First-principles data

[LAK on r²SCAN geometries] amorphous InGaZnO4 of low density (4.75 g/cm³), In atom (neighbours O at 2.09, 2.16, 2.18, 2.22, 2.24 and 2.35 Å; nearest metal Zn at 3.05 Å; 4.38 Å from the defect) at an O vacancy (charge +1; the missing O was bonded to 3 In; nearest metals In at 2.0 Å, In at 2.3 Å, In at 2.4 Å, Ga at 3.3 Å and Ga at 3.7 Å) (remark: a learned potential made the glass; this form is never the stable one in HSE06): Ns↑ − Ns↓ in the atom's PAW sphere = 0.001 electrons, p spin population ρp inside the atom's PAW sphere = -0.001 electrons, on-site d spin population (PAW sphere) = 0.000 electrons